Computed values

Q: What does OFR2 give for Y2CoMnCSi2 [Cm] (-3% uniaxial strain along [001])?
A: The calculated band gap is 0.00 eV.

Q: What does r²SCANh give for Cd3MgSSe3 [P3m1] (under biaxial strain of -3% in the (0001) plane)?
A: The calculated band gap is 1.99 eV.

Task: estimate the DD-RSH-CAM result for WMoTe4 [Amm2].
Answer: calculated band gap 1.34 eV

Q: What does RS-DDH give for Li4SiGeS6 [Cm]?
A: The calculated band gap is 2.91 eV.

Q: What does DD-RSH-CAM give for Cd2HgSSe2 [Cm]?
A: The calculated band gap is 1.31 eV.

Q: What does GW (G0W0 from r²SCAN) give for ZnHg2SSe2 [Cmc21]?
A: The calculated band gap is 0.54 eV.

Task: estimate the rVV10 result for C13H6Cl2N3O2 [P21/c] (under biaxial strain of -4.5% in the (001) plane).
Answer: calculated band gap 0.78 eV

Q: What does LAK give for ScAu4As2 [P42/mnm]?
A: The calculated band gap is 0.00 eV.

Task: estimate the DFT-PBEsol result for Mn2SiGe [P21] (-0.8% biaxial strain in the (001) plane).
Answer: calculated band gap 0.00 eV

Q: What does DD-RSH-CAM give for C10H10Cl2HgN6O2 [P-1] (at 4.5 GPa)?
A: The calculated band gap is 4.63 eV.

Q: What does DFT-HSE06 give for Sn4Ti2SrBaO12 [I4mm] (under biaxial strain of -1% in the (001) plane)?
A: The calculated band gap is 2.33 eV.

Task: estimate the evGW@r²SCAN result for monoclinic Ag2CO3.
Answer: calculated band gap 2.83 eV
In experiments on it, the band gap is 2.5 eV (monoclinic).

Task: estimate the HSE03 result for GaBPAs [Pmm2].
Answer: calculated band gap 0.74 eV

Task: estimate the SCAN+rVV10 result for FeCo4AgGa2 [P4/mmm].
Answer: calculated band gap 0.00 eV

Task: estimate the DFT (LDA) result for Zn3MgPb2S6 [Pm].
Answer: calculated band gap 1.40 eV

Q: What does PBEsol+D3(BJ) give for C14H4S12 [P-1] (at 4 GPa)?
A: The calculated band gap is 0.59 eV.